At the B3LYP-D4/C-PCM with no outer waters level, [Y(C2H4NO2)(H2O)6]²⁺(aq) (dodecahedral, singlet, ligand bound by 1 amine N and 1 carboxyl O; ligand, in any protonation state: glycinate) shows a bond length from Y to the ligand's carboxyl O of 2.277 Å, a bond length from Y to the ligand's amine N of 2.502 Å, a shortest bond length from Y to water of 2.391 Å and a longest bond length from Y to water of 2.440 Å.